Task: estimate the PET-OMAD-S (machine-learned potential) result for monoclinic NbK2Br2I4 (C2/m, No. 12).
Answer: enthalpy of formation -1.16 eV atom⁻¹

Q: What does BLYP give for trigonal Au2NiSc3 (P-3m1, No. 164) (remark: doubtful: it includes the strain energy of another functional's geometry)?
A: The enthalpy of formation is -0.73 eV atom⁻¹.

Task: estimate the LDA result for tetragonal IrRuSrSi2 (I-4m2, No. 119) (remark: doubtful: it includes the strain energy of another functional's geometry).
Answer: enthalpy of formation -0.82 eV atom⁻¹

Q: What does SevenNet-l3i5 (machine-learned potential) give for YSeO3F (P21/c)?
A: The enthalpy of formation is -2.39 eV atom⁻¹.

Task: estimate the PBEsol result for hexagonal PdNi3Co4 (P-6m2, No. 187).
Answer: enthalpy of formation 0.04 eV atom⁻¹

Q: What does PBEsol give for orthorhombic GaCsH4 (Pnma, No. 62) (remark: doubtful: two programs disagree under PBEsol)?
A: The enthalpy of formation is -0.18 eV atom⁻¹.

Q: What does LDA give for rhombohedral SnPtMg4 (R-3m, No. 166) (remark: doubtful: it includes the strain energy of another functional's geometry)?
A: The enthalpy of formation is -0.38 eV atom⁻¹.

Q: What does HSE06 give for monoclinic La8AsP3Se4 (C2, No. 5) (remark: doubtful: it includes the strain energy of another functional's geometry)?
A: The enthalpy of formation is -2.08 eV atom⁻¹.

Task: estimate the PBEsol result for monoclinic Sn6SSe5 (C2/m, No. 12).
Answer: enthalpy of formation -0.45 eV atom⁻¹

Task: estimate the r2SCAN+D3(BJ)-ATM result for monoclinic TaSc2C2 (C2/c, No. 15).
Answer: enthalpy of formation -0.79 eV atom⁻¹

Q: What does PET-MAD-S 1.6 (machine-learned potential) give for monoclinic HfCu2Se3 (P21/m, No. 11)?
A: The enthalpy of formation is -0.84 eV atom⁻¹.

Q: What does HSE06 give for In3GaAl2N4P2 (C2) (remark: doubtful: it includes the strain energy of another functional's geometry)?
A: The enthalpy of formation is -0.29 eV atom⁻¹.